Compound & System & Method & Remark & Result \\
\hline
oxygen vacancy near the a-SiO$_2$/a-InGaZnO$_4$ interface & 6.4 Å into the amorphous InGaZnO4 from interface 1, total charge 0, reaction: the O vacancy + H2 → 2 H on its cations & HISS & one path at one site in one model; the reactants have a lower arrangement; not checked against measurements & E$_{IS}$ − E(site⁰) − E(H$_2$, gas) 1.35 eV \\
oxygen vacancy near the a-Al$_2$O$_3$/a-InGa$_3$Zn$_2$O$_8$ interface & 2.6 Å into the amorphous InGa3Zn2O8 from interface 1, total charge 0, reaction: the O vacancy + H2 → 2 H on its cations & DFT-HSE06 & one path at one site in one model; not checked against measurements & E$_{IS}$ − E(site⁰) − E(H$_2$, gas) 0.44 eV; transition-state energy relative to the isolated neutral site and gas-phase H$_2$ 1.54 eV; final-state energy, E$_{FS}$, with the bare neutral site and H$_2$ in the gas phase as the energy zero 0.26 eV \\
an O vacancy near the interface of SiO2 on Si(001) (model 2) & 1.4 Å into the Si from interface 1, total charge 0, reaction: Si-Si + H2 → Si-H + H-Si & DFT-r2SCAN & one path at one site in one model; may include a change elsewhere in the stack; the reactants have a lower arrangement; not checked against measurements & E$_{IS}$ − E(site⁰) − E(H$_2$, gas) 0.11 eV \\
a regular Zn-O bond near the interface of amorphous HfO2 on amorphous InGaZn4O7 & 1.9 Å into the amorphous InGaZn4O7 from interface 2, total charge 0, reaction: Zn-O + H2 → Zn-H + H-O & DFT-r2SCAN & one path at one site in one model; may include a change elsewhere in the stack; not checked against measurements & E$_{IS}$ − E(site⁰) − E(H$_2$, gas) 0.11 eV; transition-state energy relative to the isolated neutral site and gas-phase H$_2$ 0.86 eV; final-state energy, E$_{FS}$, with the bare neutral site and H$_2$ in the gas phase as the energy zero 0.70 eV \\
regular near-interface C-C bond in SiO$_2$/polar-face 4H-SiC (model 4) & 1.1 Å into the 4H-SiC from interface 1, the Si face, (0001), of 4H-SiC against SiO2, total charge 0, reaction: C-C + H2 → C-H + H-C & RPBE & one path at one site in one model; not checked against measurements & E$_{IS}$ − E(site⁰) − E(H$_2$, gas) 0.50 eV; transition-state energy relative to the isolated neutral site and gas-phase H$_2$ 3.83 eV; final-state energy, E$_{FS}$, with the bare neutral site and H$_2$ in the gas phase as the energy zero 0.46 eV \\
oxygen vacancy near the a-HfO$_2$/a-SiO$_2$ interface & 5.5 Å into the amorphous HfO2 from interface 1, total charge 0, reaction: the O vacancy + H2 → 2 H on its cations & RPBE & one path at one site in one model; not checked against measurements & E$_{IS}$ − E(site⁰) − E(H$_2$, gas) 0.77 eV; transition-state energy relative to the isolated neutral site and gas-phase H$_2$ 0.82 eV; final-state energy, E$_{FS}$, with the bare neutral site and H$_2$ in the gas phase as the energy zero -1.27 eV \\
oxygen vacancy near the a-HfO$_2$/a-In$_2$O$_3$ interface & 0.6 Å into the amorphous In2O3 from interface 1, total charge 0, reaction: the O vacancy + H2 → 2 H on its cations & DFT-r2SCAN & one path at one site in one model; not checked against measurements & E$_{IS}$ − E(site⁰) − E(H$_2$, gas) 0.61 eV; transition-state energy relative to the isolated neutral site and gas-phase H$_2$ 1.73 eV; final-state energy, E$_{FS}$, with the bare neutral site and H$_2$ in the gas phase as the energy zero 0.72 eV \\
oxygen vacancy near the a-Al$_2$O$_3$/a-InGaZn$_4$O$_7$ interface & 6.7 Å into the amorphous InGaZn4O7 from interface 2, total charge 0, reaction: the O vacancy + H2 → 2 H on its cations & DFT-HSE06 & one path at one site in one model; not checked against measurements & E$_{IS}$ − E(site⁰) − E(H$_2$, gas) 0.76 eV; transition-state energy relative to the isolated neutral site and gas-phase H$_2$ 1.58 eV \\